| crystal | symmetry | system | method | remark | result |
|---|---|---|---|---|---|
| WMo | Cmmm | - | GGA-PBE | - | a-axis lattice constant 3.175 Å; b-axis length 4.501 Å; c 4.476 Å; ρ 14.53 g/cm^3; nearest-neighbor distance averaged over all atoms 2.744 Å; min. Mo–1NN distance 2.744 Å |
| In2AsP | P-4m2 | -1% uniaxial strain along [001] | GGA-PBE | - | a-axis lattice constant 4.309 Å; c 6.016 Å; ρ 4.987 g/cm^3; nearest-neighbor distance averaged over all atoms 2.613 Å; min. P–1NN distance 2.598 Å; maximum first-shell bond length around phosphorus 2.598 Å |
| cubic Ba<sub>2</sub>TiSnO<sub>6</sub> | Fm-3m, no. 225 | +1.6% (001) biaxial strain | r²SCAN | - | E(ε) − E(0) 6.458 meV atom⁻¹; mean in-plane stress (negative in compression) 4.975 GPa |
| rhombohedral V<sub>2</sub>PtNiSi<sub>2</sub> | R3m, no. 160 | - | PET-OMat-S (machine-learned potential) | - | formation enthalpy -0.40 eV atom⁻¹ |
| GaSc3N4 | P4/mmm | - | GGA-PBE | - | atomic volume 11.2 Å3/atom |
| monoclinic TiHf<sub>2</sub>NbO<sub>8</sub> | P2, no. 3 | uniaxially strained by -1.5% along [010] | GGA-PBEsol | - | atomic volume 13.0 Å3/atom |
| tetragonal Cs<sub>4</sub>TiSnCl<sub>12</sub> | P4/mmm, no. 123 | under an applied pressure of 0.5 GPa | GGA-PBEsol | doubtful | direction-averaged hole mass m<sub>h</sub> (harmonic mean) 2.191 mₑ |
| InGaAl2O6 | R3 | - | DFT-LDA | - | Debye temperature Θ<sub>D</sub> from the average sound velocity 668.7 K |
| TiNb3CN3 | P4/mmm | +2% biaxial strain in the (001) plane | r²SCAN | doubtful | E(ε) − E(0) 14.60 meV atom⁻¹ |
| SnPtTe4 | P2/m | -1% uniaxial strain along [010] | PBE+D3(BJ) | - | density of electronic states g(E) within roughly 0.2 eV on either side of the Fermi level 0.371 states/eV per atom; E(ε) − E(0) 0.706 meV atom⁻¹; stress along the uniaxial loading direction (positive for tension) -0.772 GPa |
| rock-salt scandium monoselenide | - | uniaxially strained by +2.4% along [111] | MACE-MPA-0 (machine-learned potential) | without LO-TO splitting | ω<sub>max</sub>(Γ) 191 cm⁻¹ |
| hexagonal Ti<sub>3</sub>Co<sub>3</sub>Ge<sub>2</sub>Si | P-62m, no. 189 | -4.5% biaxial strain parallel to (0001), zero out-of-plane strain | GGA-PBEsol | - | density of electronic states g(E) within roughly 0.2 eV on either side of the Fermi level 0.625 states/eV per atom; largest atomic spin magnetic moment 0.000 μ_B; mean in-plane stress (negative in compression) -24.57 GPa |